Simulation summary

r2SCAN predicts that N12 P6 Te1 Zn4 (space group I-43m) has a ⟨q_Bader⟩(Zn) of 1.11 e, a ⟨q_Bader⟩(P) of 3.65 e, a ⟨q_Bader⟩(N) of -2.14 e and a ⟨q_Bader⟩(Te) of -0.64 e.
r2SCAN gives Ru2 Sb2 Ta1 V1 (space group Pm) a ⟨q_Bader⟩(Ta) of 1.34 e, a ⟨q_Bader⟩(V) of 1.12 e, a ⟨q_Bader⟩(Ru) of -1.15 e and a ⟨q_Bader⟩(Sb) of -0.08 e.
r2SCAN gives Au1 Ga1 Ni4 (space group C2/m) a ⟨q_Bader⟩(Ni) of 0.03 e, a ⟨q_Bader⟩(Au) of -0.63 e and a ⟨q_Bader⟩(Ga) of 0.52 e.
r²SCAN+rVV10 predicts that Cl5 Ga1 Pa1 (space group C2/c) has a ⟨q_Bader⟩(Ga) of 0.80 e, a ⟨q_Bader⟩(Pa) of 2.49 e and a ⟨q_Bader⟩(Cl) of -0.66 e.